Computed values

At the transition-state theory on HSE06-D3(BJ)//r²SCAN+rVV10 level, the reaction Ga(CH3)2* → GaCH3* + CH3* (decomposition of an adsorbed fragment; the group's CH3 moves to a surface Ge atom that is three or more bonds from its site, and its Ga atom bonds to a surface Ge atom that is bonded to its site) at neighbouring atoms of two dimers in one row (Ge-Ga(CH3)2 and Ge-CH3) on otherwise clean Ge(001)-2×1 (2.56 nm² cell) (remark: r2SCAN+rVV10 missed its lab check on barriers; a lower path may exist; the surface rearranged as it relaxed) shows a log10(k/s⁻¹) at 300 °C of 5.8, a log10(k/s⁻¹) at 400 °C of 6.7 and a log10(k/s⁻¹) at 500 °C of 7.3.

According to r²SCAN+rVV10, a shorted capacitor of wurtzite Al0.67Sc0.33N (0001) between Pt(111) electrodes (8 cation planes thick, ordered alloy with zigzag chains of the rarer cation, fcc Pt strained to fit the film, abrupt single-domain model, polarized from bottom to top, with one added H atom in the layer of cation plane 5 from the bottom, one per 55 Å², neutral cell) (remark: not checked against measurements) has a d_NN(H–Sc) for the added H, after relaxation of 2.19 Å, a d_NN(H–N) for the added H, after relaxation of 1.03 Å and a d_NN(H–Al) for the added H, after relaxation of 2.09 Å.

According to HSE06 on r²SCAN geometries, an O atom (bonded to 3 In and 1 Ga; 2.69 Å from the defect) at an O vacancy (charge 0; the missing O was bonded to 1 In, 2 Ga and 1 Zn; nearest metals In at 1.6 Å, Ga at 1.6 Å, Ga at 2.7 Å, Zn at 3.1 Å and Ga at 3.2 Å) in amorphous oxide with a metal composition of In:Ga:Zn = 3:2:1 (remark: such values missed their lab check; a learned potential made the glass; the structure isn't a minimum in HSE06) has a ¹⁷O quadrupolar coupling constant C_Q of 1.59 MHz.

At the harmonic transition-state theory on optB88-vdW//rev-vdW-DF2 level, the reaction SiBrCl* → SiBr* + Cl* on Sc/Si-terminated ScSi(010) (axes c < a < b) (remark: the same calculation in rev-vdW-DF2 missed its lab check on barriers; an adsorbate has partly split; the barrier may be far too high, as the path may not begin at the reactant's lowest pose; the saddle is mainly another motion than the bond's breaking) shows a base-10 logarithm of the per-site reverse rate constant in s⁻¹ at 300 °C and unit coverages of -4.4.

According to r²SCAN with half a core hole, an O atom (neighbours Zn at 2.06 Å (which has 4 O), In at 2.12 Å (5 O), In at 2.17 Å (6 O), In at 2.37 Å (6 O)) in a-InZnO (In:Zn = 2:1) (defect-free, quenched sample 6, 1 eV broadening, energy scale calibrated to ZnO's measured peak) (remark: such values missed their lab check; a learned potential made the glass) has an E_onset (O K-edge, σ = 0.25 Mb) of 531.30 eV, an O K-edge absorption centroid position in the 528–548 eV window of 538.33 eV, an energy of the 1st of 4 peaks in the oxygen K-edge X-ray absorption spectrum of 533.2 eV, an absorption peak position E_peak at the O K edge (peak 2 of 4) of 536.8 eV, an E_peak (O K-edge absorption, peak 3 of 4) of 538.9 eV and an E_peak (O K-edge XAS, peak 4 of 4) of 545.1 eV.

According to rev-vdW-DF2, an adsorbed F atom on the Pd(111) surface (the most weakly bound atom of an adsorbed layer of 10.1 F atoms/nm² (6 per cell), with the others left on the surface, most stable site) (remark: metastable, as a structure with a displaced host atom lies lower) has a largest atomic displacement in the host lattice caused by all the cell's fluorine atoms together of 0.11 Å and a F-induced host strain energy (supercell total for all F atoms) of 0.24 eV.

At the PBE0-D3(BJ) on r²SCAN+rVV10 geometries level, the reaction Se-Se + H2 → Se-H + H-Se of one molecule with one Se-Se bond in GeSe2 (amorphous) (at one 2.31 Å bond picked for a low transition state and for a low product, with the attacked Se bonded to 1 Se and 1 Ge, and the leaving Se to 1 Se and 1 Ge at an angle of 100° to the bond) (remark: barely checked against measurements; a learned potential made the glass; other bonds change too; probably about 0.2 eV too low, to judge by coupled cluster on molecules; the highest of 2 saddles; a higher saddle may lie on the way) shows a relative TS energy ΔE_TS (w.r.t. the gas-phase reactant and guest-free glass) of 1.12 eV and a barrier to reaction from the molecule's energetically most favourable state beside the bond of 1.26 eV.

At the rev-vdW-DF2//r²SCAN+rVV10 level, HBr adsorbed on bare amorphous Al2O3 (coverage 0.90 per nm², intact) (remark: not checked against measurements; one small patch, and a learned potential made the glass; at best metastable, as a reacted form is lower in r2SCAN+rVV10) shows an adsorption energy (negative if bound) of -0.51 eV.

At the rev-vdW-DF2 level, Pt(PF3)4 adsorbed on the Pt (111) facet (remark: this method missed its lab check on binding energies) shows a harmonic Gibbs free energy of adsorption at 10 Pa and 200 °C of 0.79 eV, a harmonic Gibbs free energy of adsorption at 10 Pa and 300 °C of 1.06 eV and a harmonic Gibbs free energy of adsorption at 10 Pa and 400 °C of 1.32 eV.

At the LAK with a full core hole on r²SCAN geometries level, an O atom (neighbours Ga at 1.83 Å (which has 5 O), Ga at 1.83 Å (5 O), Ga at 2.04 Å (5 O)) in a-InGaO (In:Ga = 1:5) (defect-free, quenched sample 3, 1 eV broadening, energy scale calibrated to ZnO's measured peak) (remark: such values missed their lab check; a learned potential made the glass) shows an E_onset (O K-edge, σ = 0.25 Mb) of 532.51 eV, an O K-edge absorption centroid position in the 528–548 eV window of 538.94 eV, an energy of the 1st of 3 peaks in the oxygen K-edge X-ray absorption spectrum of 535.0 eV, an absorption peak position E_peak at the O K edge (peak 2 of 3) of 540.2 eV and an E_peak (O K-edge absorption, peak 3 of 3) of 544.4 eV.

At the HSE06 level, a defect pair of scandium on the hafnium site and tantalum on the hafnium site in HfO2 (Pca21) (charge -1, spin 1/2, about C1 symmetry, nucleus: Sc with 7 O at 2.12 to 2.34 Å, part of the defect, 3.67 Å from the atom with the most spin) (remark: transition-metal guests' couplings missed their lab check; the electron may be partly the host's own) shows a ⁴⁵Sc principal hyperfine coupling constant (smallest in magnitude) of 0.04 MHz, a ⁴⁵Sc A-tensor principal component of intermediate magnitude of -0.06 MHz, a principal ⁴⁵Sc hyperfine coupling constant (largest in magnitude) of 1.20 MHz and a core contribution to the ⁴⁵Sc Fermi contact term of -0.22 MHz.

At the LAK on r²SCAN geometries level, an O atom (bonded to 2 In, 1 Ga and 1 Zn; 3.82 Å from the defect) at interstitial H (charge +1; as a hydroxyl; nearest metals Zn at 2.4 Å, In at 2.5 Å, Zn at 2.7 Å, In at 2.7 Å and Ga at 3.0 Å) in amorphous In-Ga-Zn oxide (In:Ga:Zn = 2:1:3) (remark: such values missed their lab check; a learned potential made the glass; includes a lasting rearrangement of the glass) shows a ¹⁷O quadrupolar coupling constant C_Q of 3.41 MHz.

According to LAK ΔSCF on r²SCAN geometries, a Ga atom (with a share of the trapped electrons; neighbours O at 1.87, 1.88 and 1.91 Å; nearest metal Ga at 2.43 Å; 2.99 Å from the defect) at interstitial H (charge -1; as a hydroxyl; nearest metals Ga at 2.4 Å, Ga at 2.5 Å, Ga at 2.8 Å, Ga at 3.0 Å and Ga at 3.2 Å) in a-GaZnO (Ga:Zn = 5:1) (remark: not checked against measurements; a learned potential made the glass; metals trap two of the electrons; includes a lasting rearrangement of the glass; without the cell's charged background, about 0.2 eV higher per unit of positive charge) has a Ga 2p BE shift vs. mean Ga BE of the defect-free film of -1.17 eV.

According to r²SCAN+rVV10 on rescaled rev-vdW-DF2 geometries, Rh in place of one Ru atom in the top plane of the Ru(10-10) surface (remark: the same calculation in rev-vdW-DF2 missed its lab check on pure metals) has a substitution energy of Rh for Ru relative to bulk Rh and bulk Ru of -0.39 eV and an impurity segregation energy, E(this site) − E(same site type 4.6 Å deep) of -0.33 eV.

At the HSE06 on r²SCAN geometries level, Be interstitial at the As-core 90° Shockley partial dislocation in AsGa (F-43m) (Burgers vector 1/6⟨112⟩, line along ⟨110⟩, glide plane (111), core structure: glide set, with the double-period reconstruction, one defect per 16.0 Å of line) (remark: the same calculation in r2SCAN missed its lab check in Si) shows an E_b to the dislocation (q = 0, E_b > 0 attractive) of 1.65 eV.

According to r²SCAN, the chlorine interstitial in CTa2 (P-3m1) (most stable site, Cl takes a site of C and pushes that atom out, Cl next to 6 Ta, host C displaced off the lattice sites) has a Cl Bader charge of -1.15 e and a Cl Bader volume of 14.3 Å³.

At the r²SCAN+rVV10//rev-vdW-DF2 level, Ir(cyclo[CCHCHCHCH])(C2H4)2 adsorbed on Ir(100) (remark: the same calculation in rev-vdW-DF2 missed its lab check; an adsorbate's ring lies on the surface, and has nearly left its metal) shows a formation energy with Ir(s), CH4(g) and H2(g) as reference states of 6.91 eV.

At the PBEsol level, anti-site disordering in Al3Ru2 (I4/mmm) (long-range order parameter 0.90, where 1 is ordered and 0 random, begun with parallel moments) (remark: relaxed without spin) shows a volumetric mass density of 6.91 g cm⁻³ and a ΔV/V_0 vs. the defect-free crystal with equal site count (uncertainty ≥ 0.5 percentage points) of 1.0 %.

At the PBEsol ΔSCF on HSE06 geometries level, a C atom (bonded to 1 H at 1.11 Å and 3 Si at 1.84 to 1.88 Å; bonded to the added H; 1.1 Å into the 4H-SiC from the interface at the C face (000-1) of 4H-SiC) at interstitial H (charge -1; 2.1 Å into the 4H-SiC from the interface at the C face (000-1) of 4H-SiC) in a stack of nitrogen-containing SiO2 on the ±(0001) surfaces of 4H-SiC (remark: atoms' shifts narrowly missed their lab check; one small model of the interface) shows a C 1s XPS chemical shift from the mean binding energy in the defect-free 4H-SiC interior of -0.50 eV, a C 1s initial-state shift with respect to the average binding energy in the interior of the 4H-SiC without the defect of -0.79 eV and a C 1s binding energy shift due to final-state effects, relative to the average inside the 4H-SiC with the defect absent of 0.29 eV.

According to RPBE, O substituting for N at the Σ7 (21-30) twin boundary in WC-type TaN (one solute atom per 0.90 nm²) (remark: not checked against measurements; the cut leaves faces that lie above the crystal's plain ones) has a Rice-Wang change in work of separation per solute atom, solute left in its as-cleaved position (negative if embrittling) of 0.35 eV.

According to HSE06 ΔSCF on r²SCAN+rVV10 geometries, an O atom (in CHO2, which has no bond to the surface; bonded to C; accepting 2 H bonds from N; one of 2 alike) of reacted HCOOH (split into CHO2 (with no bond to the surface) and H (on N)) on GaN(0001) with three NH2 and one NH3 per four outermost Ga atoms, one on each (coverage 0.95 per nm²) (remark: its lab check passed, but had no case like this; the slab has an unscreened polarization field; the slab's own field lowers the top's lines by roughly 0.2 eV against the substrate's; other products may be lower) has an O 1s binding energy (referenced to the vacuum level of the adsorbate-free surface, calibrated to one measured line) of 534.74 eV.

At the LAK on r²SCAN geometries level, zinc-blende SiC (3C, F-43m) with 3.12% Ti substitution on the Si sublattice (1.5×10²¹ dopants/cm³) (periodic array of neutral dopants, at the undoped r2SCAN lattice, no spin-orbit coupling) (remark: not checked against measurements) shows an average energy above the valence band maximum of the Ti d level in the conduction band of 3.50 eV, an onset of the Ti d band within the conduction band, measured from the valence band top of 2.83 eV, a top of the Ti-derived d level resonant in the conduction band, referenced to E_v of 4.50 eV, an occupancy of the Ti d level in the conduction band of 0.0 % and a Ti character of the Ti d level in the conduction band of 60 %.

According to RPBE at r²SCAN's lattice, a defect pair of boron on the silicon site and phosphorus on the silicon site in beta-CSi (3C polytype, charge 0, Cs symmetry) has a mean P–C distance (defect P to 4 C neighbours) of 1.832 Å and a mean B–C distance (defect B to 3 C neighbours) of 1.747 Å.

At the r²SCAN+rVV10 level, COS adsorbed on Si(111), with one H on each top Si atom (coverage 0.87 per nm², intact) shows a minimum non-bonding separation of adsorbate S from surface H of 3.12 Å, a largest-magnitude change in C-O bond length on adsorption (signed) of 0.000 Å and a largest-magnitude change in S-C bond length on adsorption (signed) of 0.000 Å.